Simulation summary

Calculations on Al2TiCl8 (C2/c) with r2SCAN + SOC yield a magnetocrystalline anisotropy K of 0.0009 MJ/m³ and a magnetic anisotropy ΔE of 0.0016 meV per magnetic atom.

Calculations on electrons in ReGaSi (P4/nmm) with r2SCAN + SOC (remark: The undoped crystal's own electrons and holes change the coefficient by 10 μV/K or more up to 10¹⁸ per cm³ at 300 K, up to 10¹⁹ at 600 K and up to 10²⁰ at 900 K, and the second set's often at heavier doping and lower temperature too. Those values hang on the gap, and on giving electrons and holes the same relaxation time. HSE06 gives these bands a gap of 0.63 eV) yield a thermoelectric power (TEP) at 600 K with doping of 1e+18 per cubic centimetre of 0 uV/K.